gaseous PPhCl2, name: dichloro(phenyl)phosphine; binary-encounter-Bethe (BEB) theory on Hartree-Fock orbitals with an ωB97M-V threshold (remark: not checked against measurements); electron collisional ionisation rate coefficient in a Maxwellian plasma with kT_e = 2 eV: 5.5e-16 m³/s; electron collisional ionisation rate coefficient in a Maxwellian plasma with kT_e = 3 eV: 4.4e-15 m³/s; electron collisional ionisation rate coefficient in a Maxwellian plasma with kT_e = 5 eV: 2.8e-14 m³/s; electron collisional ionisation rate coefficient in a Maxwellian plasma with kT_e = 10 eV: 1.5e-13 m³/s
gaseous Zn(GeH3)Cl, name: chloro(germyl)zinc; binary-encounter-Bethe (BEB) theory on Hartree-Fock orbitals with an ωB97M-V threshold (remark: not checked against measurements); electron collisional ionisation rate coefficient in a Maxwellian plasma with kT_e = 2 eV: 2.5e-16 m³/s; electron collisional ionisation rate coefficient in a Maxwellian plasma with kT_e = 3 eV: 2.3e-15 m³/s; electron collisional ionisation rate coefficient in a Maxwellian plasma with kT_e = 5 eV: 1.5e-14 m³/s; electron collisional ionisation rate coefficient in a Maxwellian plasma with kT_e = 10 eV: 7.8e-14 m³/s
gaseous Sb(vinyl), name: vinylantimony; binary-encounter-Bethe (BEB) theory on Hartree-Fock orbitals with an ωB97M-V threshold (remark: not checked against measurements); electron collisional ionisation rate coefficient in a Maxwellian plasma with kT_e = 2 eV: 7.9e-16 m³/s; electron collisional ionisation rate coefficient in a Maxwellian plasma with kT_e = 3 eV: 4.6e-15 m³/s; electron collisional ionisation rate coefficient in a Maxwellian plasma with kT_e = 5 eV: 2.2e-14 m³/s; electron collisional ionisation rate coefficient in a Maxwellian plasma with kT_e = 10 eV: 8.9e-14 m³/s
gaseous ReO(NMe2), name: (dimethylamido)oxorhenium; binary-encounter-Bethe (BEB) theory on Hartree-Fock orbitals with an ωB97M-V threshold (remark: not checked against measurements; Hartree-Fock's electronic state may differ from DFT's); electron collisional ionisation rate coefficient in a Maxwellian plasma with kT_e = 2 eV: 5.7e-16 m³/s; electron collisional ionisation rate coefficient in a Maxwellian plasma with kT_e = 3 eV: 3.5e-15 m³/s; electron collisional ionisation rate coefficient in a Maxwellian plasma with kT_e = 5 eV: 2e-14 m³/s; electron collisional ionisation rate coefficient in a Maxwellian plasma with kT_e = 10 eV: 9.5e-14 m³/s
gaseous SnEtCl3, name: trichloro(ethyl)tin; binary-encounter-Bethe (BEB) theory on Hartree-Fock orbitals with an ωB97M-V threshold (remark: not checked against measurements); electron collisional ionisation rate coefficient in a Maxwellian plasma with kT_e = 2 eV: 2.4e-16 m³/s; electron collisional ionisation rate coefficient in a Maxwellian plasma with kT_e = 3 eV: 2.5e-15 m³/s; electron collisional ionisation rate coefficient in a Maxwellian plasma with kT_e = 5 eV: 2e-14 m³/s; electron collisional ionisation rate coefficient in a Maxwellian plasma with kT_e = 10 eV: 1.1e-13 m³/s
gaseous MoCp(NH2)2, name: diamido(cyclopentadienyl)molybdenum; binary-encounter-Bethe (BEB) theory on Hartree-Fock orbitals with an ωB97M-V threshold (remark: not checked against measurements; Hartree-Fock's electronic state may differ from DFT's; a ground state's spin is unsure); electron collisional ionisation rate coefficient in a Maxwellian plasma with kT_e = 2 eV: 1.1e-15 m³/s; electron collisional ionisation rate coefficient in a Maxwellian plasma with kT_e = 3 eV: 6.6e-15 m³/s; electron collisional ionisation rate coefficient in a Maxwellian plasma with kT_e = 5 eV: 3.4e-14 m³/s; electron collisional ionisation rate coefficient in a Maxwellian plasma with kT_e = 10 eV: 1.6e-13 m³/s
gaseous Co(NH2)2, name: diamidocobalt; binary-encounter-Bethe (BEB) theory on Hartree-Fock orbitals with an ωB97M-V threshold (remark: not checked against measurements; its ionization threshold is unsure; Hartree-Fock's electronic state may differ from DFT's); electron collisional ionisation rate coefficient in a Maxwellian plasma with kT_e = 2 eV: 3.1e-16 m³/s; electron collisional ionisation rate coefficient in a Maxwellian plasma with kT_e = 3 eV: 2.1e-15 m³/s; electron collisional ionisation rate coefficient in a Maxwellian plasma with kT_e = 5 eV: 1.2e-14 m³/s; electron collisional ionisation rate coefficient in a Maxwellian plasma with kT_e = 10 eV: 5.9e-14 m³/s
gaseous MoOCl(NMe2), name: chloro(dimethylamido)oxomolybdenum; binary-encounter-Bethe (BEB) theory on Hartree-Fock orbitals with an ωB97M-V threshold (remark: not checked against measurements; Hartree-Fock's electronic state may differ from DFT's; a ground state's spin is unsure); electron collisional ionisation rate coefficient in a Maxwellian plasma with kT_e = 2 eV: 3.7e-16 m³/s; electron collisional ionisation rate coefficient in a Maxwellian plasma with kT_e = 3 eV: 2.8e-15 m³/s; electron collisional ionisation rate coefficient in a Maxwellian plasma with kT_e = 5 eV: 1.9e-14 m³/s; electron collisional ionisation rate coefficient in a Maxwellian plasma with kT_e = 10 eV: 1e-13 m³/s
gaseous GeH2(PMe3), name: dihydrido(trimethylphosphine)germanium; binary-encounter-Bethe (BEB) theory on Hartree-Fock orbitals with an ωB97M-V threshold (remark: not checked against measurements); electron collisional ionisation rate coefficient in a Maxwellian plasma with kT_e = 2 eV: 1.3e-15 m³/s; electron collisional ionisation rate coefficient in a Maxwellian plasma with kT_e = 3 eV: 6.9e-15 m³/s; electron collisional ionisation rate coefficient in a Maxwellian plasma with kT_e = 5 eV: 3.3e-14 m³/s; electron collisional ionisation rate coefficient in a Maxwellian plasma with kT_e = 10 eV: 1.4e-13 m³/s
gaseous CdCl2, name: cadmium dichloride; binary-encounter-Bethe (BEB) theory on Hartree-Fock orbitals with an ωB97M-V threshold (remark: not checked against measurements); electron collisional ionisation rate coefficient in a Maxwellian plasma with kT_e = 2 eV: 1.8e-16 m³/s; electron collisional ionisation rate coefficient in a Maxwellian plasma with kT_e = 3 eV: 1.8e-15 m³/s; electron collisional ionisation rate coefficient in a Maxwellian plasma with kT_e = 5 eV: 1.3e-14 m³/s; electron collisional ionisation rate coefficient in a Maxwellian plasma with kT_e = 10 eV: 7e-14 m³/s
gaseous CuH2, name: copper dihydride; binary-encounter-Bethe (BEB) theory on Hartree-Fock orbitals with an ωB97M-V threshold (remark: not checked against measurements; its ionization threshold is unsure; Hartree-Fock's electronic state may differ from DFT's); electron collisional ionisation rate coefficient in a Maxwellian plasma with kT_e = 2 eV: 1.3e-16 m³/s; electron collisional ionisation rate coefficient in a Maxwellian plasma with kT_e = 3 eV: 1e-15 m³/s; electron collisional ionisation rate coefficient in a Maxwellian plasma with kT_e = 5 eV: 6.4e-15 m³/s; electron collisional ionisation rate coefficient in a Maxwellian plasma with kT_e = 10 eV: 3e-14 m³/s
gaseous Hf(MeCp)(NMe2)2, name: bis(dimethylamido)(methylcyclopentadienyl)hafnium; binary-encounter-Bethe (BEB) theory on Hartree-Fock orbitals with an ωB97M-V threshold (remark: not checked against measurements; Hartree-Fock's electronic state may differ from DFT's); electron collisional ionisation rate coefficient in a Maxwellian plasma with kT_e = 2 eV: 2.8e-15 m³/s; electron collisional ionisation rate coefficient in a Maxwellian plasma with kT_e = 3 eV: 1.3e-14 m³/s; electron collisional ionisation rate coefficient in a Maxwellian plasma with kT_e = 5 eV: 5.9e-14 m³/s; electron collisional ionisation rate coefficient in a Maxwellian plasma with kT_e = 10 eV: 2.5e-13 m³/s